Simulation summary

Pd9Bi2Te in P4/mmm, tetragonal by r2SCAN -> 5s orbital population per Te atom (occupied states) 1.8, centre of gravity of the occupied Te 5s states with respect to the Fermi energy -12.30 eV, 5p orbital population per Te atom (occupied states) 4.0, centre of gravity of the occupied Te 5p states with respect to the Fermi energy -4.90 eV
C16H20N10O4S2Zn in P-1 by r2SCAN+rVV10 -> 2p orbital population per N atom (occupied states) 3.7, centroid of the occupied N 2p PDOS (E_VBM = 0) -4.66 eV, 1s orbital population per H atom (occupied states) 0.6, centroid of the occupied H 1s PDOS (E_VBM = 0) -6.85 eV, 3p orbital population per S atom (occupied states) 4.3, centroid of the occupied S 3p PDOS (E_VBM = 0) -1.61 eV
C2H8I6N4S2 in C2/c, monoclinic by r2SCAN+rVV10 -> 2p orbital population per C atom (occupied states) 1.9, centroid of the occupied C 2p PDOS (E_VBM = 0) -6.78 eV, 1s orbital population per H atom (occupied states) 0.5, centroid of the occupied H 1s PDOS (E_VBM = 0) -8.64 eV, 2p orbital population per N atom (occupied states) 4.0, centroid of the occupied N 2p PDOS (E_VBM = 0) -6.53 eV
Cu2CdSiS4 in Pmn21 by r2SCAN -> 3d orbital population per Cu atom (occupied states) 9.8, centroid of the occupied Cu 3d PDOS (E_VBM = 0) -1.68 eV, 4d orbital population per Cd atom (occupied states) 10, centroid of the occupied Cd 4d PDOS (E_VBM = 0) -9.03 eV, 3p orbital population per Si atom (occupied states) 2.2, 3p orbital population per S atom (occupied states) 4.9
La2MnC4 in Ibam by r2SCAN -> 2p orbital population per C atom (occupied states) 3.1, centre of gravity of the occupied C 2p states with respect to the Fermi energy -4.58 eV
Pt3AlSi5 in C2/c by r2SCAN -> 5d orbital population per Pt atom (occupied states) 8.9, centre of gravity of the occupied Pt 5d states with respect to the Fermi energy -5.52 eV, 3p orbital population per Al atom (occupied states) 2.1, centre of gravity of the occupied Al 3p states with respect to the Fermi energy -5.25 eV, 3p orbital population per Si atom (occupied states) 2.7, centre of gravity of the occupied Si 3p states with respect to the Fermi energy -4.89 eV
VInSn4 in P4/mcc, tetragonal by r2SCAN -> 5s orbital population per Sn atom (occupied states) 1.5, centre of gravity of the occupied Sn 5s states with respect to the Fermi energy -6.95 eV, 5p orbital population per Sn atom (occupied states) 2.5, centre of gravity of the occupied Sn 5p states with respect to the Fermi energy -3.03 eV
Rb2LiAlSb2 in Ibam, orthorhombic by r2SCAN+rVV10 -> 4p orbital population per Rb atom (occupied states) 6.0, centroid of the occupied Rb 4p PDOS (E_VBM = 0) -11.95 eV, 3p orbital population per Al atom (occupied states) 2.0, 5s orbital population per Sb atom (occupied states) 1.6, centroid of the occupied Sb 5s PDOS (E_VBM = 0) -8.38 eV, 5p orbital population per Sb atom (occupied states) 4.3
Y2Zr4In3N3 in C2/c, monoclinic by r2SCAN -> 4d orbital population per Y atom (occupied states) 1.9, centre of gravity of the occupied Y 4d states with respect to the Fermi energy -2.61 eV, 4d orbital population per Zr atom (occupied states) 2.7, centre of gravity of the occupied Zr 4d states with respect to the Fermi energy -2.72 eV, 5s orbital population per In atom (occupied states) 1.1, centre of gravity of the occupied In 5s states with respect to the Fermi energy -5.89 eV
LaBi5O9 in Cm, monoclinic by r2SCAN+rVV10 -> 5d orbital population per La atom (occupied states) 1.1, centroid of the occupied La 5d PDOS (E_VBM = 0) -3.20 eV, 4f orbital population per La atom (occupied states) 0.2, centroid of the occupied La 4f PDOS (E_VBM = 0) -2.07 eV, 6s orbital population per Bi atom (occupied states) 1.7, centroid of the occupied Bi 6s PDOS (E_VBM = 0) -8.71 eV
NdCo9Si2 in I41/amd by r2SCAN -> 5d orbital population per Nd atom (occupied states) 2.5, centre of gravity of the occupied Nd 5d states with respect to the Fermi energy -2.73 eV, 3d orbital population per Co atom (occupied states) 7.8, centre of gravity of the occupied Co 3d states with respect to the Fermi energy -2.53 eV, 3p orbital population per Si atom (occupied states) 3.2, centre of gravity of the occupied Si 3p states with respect to the Fermi energy -4.71 eV
IrCuSn2 in P-3m1, trigonal by r2SCAN -> 5p orbital population per Sn atom (occupied states) 2.6, centre of gravity of the occupied Sn 5p states with respect to the Fermi energy -3.46 eV
CaRhPt in Imma, orthorhombic by r2SCAN -> 4d orbital population per Rh atom (occupied states) 8.5, centre of gravity of the occupied Rh 4d states with respect to the Fermi energy -2.12 eV, 5d orbital population per Pt atom (occupied states) 9.1, centre of gravity of the occupied Pt 5d states with respect to the Fermi energy -3.41 eV
YbAlPO in Pmc21 by r2SCAN -> 5d orbital population per Yb atom (occupied states) 1.2, centroid of the occupied Yb 5d PDOS (E_VBM = 0) -5.49 eV, 4f orbital population per Yb atom (occupied states) 13.8, centroid of the occupied Yb 4f PDOS (E_VBM = 0) -0.18 eV, 3p orbital population per Al atom (occupied states) 1.2, centroid of the occupied Al 3p PDOS (E_VBM = 0) -6.73 eV
LaSn2Bi2 in Cmcm by r2SCAN+rVV10 -> 5d orbital population per La atom (occupied states) 2.2, 4f orbital population per La atom (occupied states) 0.2, centre of gravity of the occupied La 4f states with respect to the Fermi energy -1.24 eV, 5s orbital population per Sn atom (occupied states) 1.7, centre of gravity of the occupied Sn 5s states with respect to the Fermi energy -6.57 eV, 5p orbital population per Sn atom (occupied states) 2.3
CaMg5Rh2 in Immm, orthorhombic by r2SCAN -> 4d orbital population per Rh atom (occupied states) 9.1, centre of gravity of the occupied Rh 4d states with respect to the Fermi energy -2.04 eV
Hf4AuC2As in P-6m2 by r2SCAN -> 5d orbital population per Hf atom (occupied states) 2.9, 5d orbital population per Au atom (occupied states) 9.5, centre of gravity of the occupied Au 5d states with respect to the Fermi energy -5.01 eV, 2p orbital population per C atom (occupied states) 3.4, centre of gravity of the occupied C 2p states with respect to the Fermi energy -3.52 eV, 4s orbital population per As atom (occupied states) 1.5
KZnVCl6 in C2/c, monoclinic by r2SCAN+U+rVV10 -> 3p orbital population per K atom (occupied states) 6.0, centroid of the occupied K 3p PDOS (E_VBM = 0) -11.94 eV, 3d orbital population per Zn atom (occupied states) 10, centroid of the occupied Zn 3d PDOS (E_VBM = 0) -5.51 eV, 3d orbital population per V atom (occupied states) 3.4, centroid of the occupied V 3d PDOS (E_VBM = 0) -1.76 eV
Fe2HfSi in Cmcm by r2SCAN -> 3d orbital population per Fe atom (occupied states) 6.8, centre of gravity of the occupied Fe 3d states with respect to the Fermi energy -2.40 eV, 5d orbital population per Hf atom (occupied states) 3.2, centre of gravity of the occupied Hf 5d states with respect to the Fermi energy -2.32 eV, 3p orbital population per Si atom (occupied states) 3.2, centre of gravity of the occupied Si 3p states with respect to the Fermi energy -3.91 eV
C10H16O2 in Cc, monoclinic by r2SCAN+rVV10 -> 2p orbital population per C atom (occupied states) 2.9, centroid of the occupied C 2p PDOS (E_VBM = 0) -4.36 eV, 1s orbital population per H atom (occupied states) 0.7, centroid of the occupied H 1s PDOS (E_VBM = 0) -4.64 eV, 2p orbital population per O atom (occupied states) 4.7, centroid of the occupied O 2p PDOS (E_VBM = 0) -3.54 eV
Sr2SbAs2 in P4/mbm, tetragonal by r2SCAN+rVV10 -> 4p orbital population per As atom (occupied states) 4.3, centre of gravity of the occupied As 4p states with respect to the Fermi energy -1.80 eV
C14H14N4O6 in P-1, triclinic by r2SCAN+rVV10 -> 2p orbital population per N atom (occupied states) 3.7, centroid of the occupied N 2p PDOS (E_VBM = 0) -6.17 eV
Ag5ZnGa4 in C2/m, monoclinic by r2SCAN -> 4p orbital population per Ga atom (occupied states) 2.4, centre of gravity of the occupied Ga 4p states with respect to the Fermi energy -3.65 eV
C16H8F4I2N2O2 in P-1 by r2SCAN+rVV10 -> 2p orbital population per N atom (occupied states) 2.1, centroid of the occupied N 2p PDOS (E_VBM = 0) -6.95 eV, 5p orbital population per I atom (occupied states) 4.8, centroid of the occupied I 5p PDOS (E_VBM = 0) -2.25 eV, 2p orbital population per F atom (occupied states) 5.2, centroid of the occupied F 2p PDOS (E_VBM = 0) -7.04 eV
NiPd5As in P4/mmm, tetragonal by r2SCAN -> 3d orbital population per Ni atom (occupied states) 8.5, centre of gravity of the occupied Ni 3d states with respect to the Fermi energy -2.71 eV, 4d orbital population per Pd atom (occupied states) 9.3, centre of gravity of the occupied Pd 4d states with respect to the Fermi energy -2.86 eV, 4s orbital population per As atom (occupied states) 1.6, centre of gravity of the occupied As 4s states with respect to the Fermi energy -12.22 eV
Mg2ZnAl2 in C2/c, monoclinic by r2SCAN -> 3d orbital population per Zn atom (occupied states) 9.9, centre of gravity of the occupied Zn 3d states with respect to the Fermi energy -8.28 eV, 3p orbital population per Al atom (occupied states) 2.9, centre of gravity of the occupied Al 3p states with respect to the Fermi energy -3.49 eV
La(OH)Se in P21/m, monoclinic by r2SCAN -> 5d orbital population per La atom (occupied states) 1.4, centroid of the occupied La 5d PDOS (E_VBM = 0) -2.75 eV, 4f orbital population per La atom (occupied states) 0.2, centroid of the occupied La 4f PDOS (E_VBM = 0) -1.58 eV, 2p orbital population per O atom (occupied states) 4.8, centroid of the occupied O 2p PDOS (E_VBM = 0) -4.19 eV
Ta2NbW3Mo6 in Immm, orthorhombic by r2SCAN -> 5d orbital population per Ta atom (occupied states) 3.9, centre of gravity of the occupied Ta 5d states with respect to the Fermi energy -2.47 eV, 4d orbital population per Nb atom (occupied states) 4.2, centre of gravity of the occupied Nb 4d states with respect to the Fermi energy -2.45 eV, 5d orbital population per W atom (occupied states) 4.8, centre of gravity of the occupied W 5d states with respect to the Fermi energy -2.67 eV
NiPd3Ga4 in R3, rhombohedral by r2SCAN -> 3d orbital population per Ni atom (occupied states) 8.9, centre of gravity of the occupied Ni 3d states with respect to the Fermi energy -1.67 eV, 4d orbital population per Pd atom (occupied states) 9.3, centre of gravity of the occupied Pd 4d states with respect to the Fermi energy -3.61 eV, 4s orbital population per Ga atom (occupied states) 1.1, centre of gravity of the occupied Ga 4s states with respect to the Fermi energy -6.84 eV
Tl4TeO5 in P-1 by r2SCAN -> 6s orbital population per Tl atom (occupied states) 1.6, centroid of the occupied Tl 6s PDOS (E_VBM = 0) -3.70 eV, 6p orbital population per Tl atom (occupied states) 0.8, centroid of the occupied Tl 6p PDOS (E_VBM = 0) -3.17 eV, 5s orbital population per Te atom (occupied states) 0.7, centroid of the occupied Te 5s PDOS (E_VBM = 0) -9.67 eV
KHgBrF2 in P21/m, monoclinic by r2SCAN+rVV10 -> 3p orbital population per K atom (occupied states) 6.0, centroid of the occupied K 3p PDOS (E_VBM = 0) -10.51 eV, 5d orbital population per Hg atom (occupied states) 9.9, centroid of the occupied Hg 5d PDOS (E_VBM = 0) -4.45 eV, 4p orbital population per Br atom (occupied states) 5.5, centroid of the occupied Br 4p PDOS (E_VBM = 0) -1.06 eV
Ba2InGa3 in Cm by r2SCAN -> 5p orbital population per Ba atom (occupied states) 5.9, centre of gravity of the occupied Ba 5p states with respect to the Fermi energy -14.12 eV, 5s orbital population per In atom (occupied states) 1.2, centre of gravity of the occupied In 5s states with respect to the Fermi energy -5.69 eV, 5p orbital population per In atom (occupied states) 2.4, centre of gravity of the occupied In 5p states with respect to the Fermi energy -2.53 eV